According to r2SCAN, FeNiP$_{2}$Br$_{2}$ (Pm, monoclinic) (at a pressure of 6 GPa) has a density of states N(E) averaged over approximately E$_{F}$ ± 0.2 eV of 0.504 states/eV per atom.

According to r2SCAN, ZrTi$_{3}$O$_{8}$ (Immm, orthorhombic) (biaxial ε$_{∥}$ = -1%, (001) plane) has an a of 6.024 angstrom, a cell parameter along the b axis of 6.503 angstrom, a c-axis length of 6.658 angstrom, a mass per unit volume of 4.620 g/cm^3, an avg. NN distance r$_{NN}$ of 1.954 angstrom and a minimum first-shell coordination distance d$_{min}$ of Zr of 2.066 angstrom.

According to PBEsol, Al$_{3}$Nb$_{3}$N$_{8}$ (Pm, monoclinic) has a mass per unit volume of 4.232 g/cm^3, an avg. NN distance r$_{NN}$ of 1.898 angstrom, an a of 7.882 angstrom, a cell parameter along the b axis of 3.296 angstrom, a c-axis length of 8.004 angstrom and a β angle of the conventional unit cell of 117.1 °.

According to rigid-ion Morse (force field), Mg$_{4}$Zn$_{3}$O$_{7}$ (R$\bar{3}$m, rhombohedral) (biaxially strained by +2.4% in the (0001) plane, cell otherwise fixed) has an energy relative to the unstrained structure of 13.41 meV per atom and a ⟨σ$_{∥}$⟩ (tension positive) of 9.056 GPa.

At the MACE-MPA-0 (machine-learned potential) level, Ir$_{2}$Si (P6$_{3}$/mmc, hexagonal) (at a pressure of 20 GPa) shows a lowest optical phonon frequency at Γ (imaginary shown as negative) of -176.4 cm-1.

At the MACE-MPA-0 (machine-learned potential) level, MnFePtPd$_{9}$ (P3m1, trigonal) shows a formation energy from the elements of -0.13 eV atom⁻¹.

According to PBE, Na$_{2}$TaNbO$_{6}$ (R3, rhombohedral) has an a of 5.543 angstrom, a c-axis length of 13.84 angstrom, a mass per unit volume of 5.626 g/cm^3, an avg. NN distance r$_{NN}$ of 2.022 angstrom, a minimum first-shell coordination distance d$_{min}$ of Ta of 1.917 angstrom and a largest Ta–ligand distance in the first coordination shell of 2.097 angstrom.

At the PBE level, grattarolaite (Fe$_{3}$PO$_{7}$) (remark: not the ground state) shows a magnetization M of 1.36 μ_B/atom.

According to PET-OMAD-S (machine-learned potential), CuPt-ordered InGaAs$_{2}$ (R3m, rhombohedral) (biaxially strained by -1.5% in the (0001) plane, cell otherwise fixed) has an energy relative to the unstrained structure of 5.195 meV per atom and a ⟨σ$_{∥}$⟩ (tension positive) of -2.219 GPa.

At the MACE-MPA-0+D3(BJ) (machine-learned potential) level, HfTi2SiO8 (Pm) (-1.5% uniaxial strain along [010]) shows a volume of 10.2 Å^3/atom.

At the optB88-vdW level, VSi$_{2}$ (I4/mmm, tetragonal) (remark: without LO-TO splitting) shows a top zone-centre optical mode of 387 cm-1.

At the LDA level, a sheet of YCI (+1.2% in-plane biaxial strain) shows a computed E$_{gap}$ of 0.00 eV.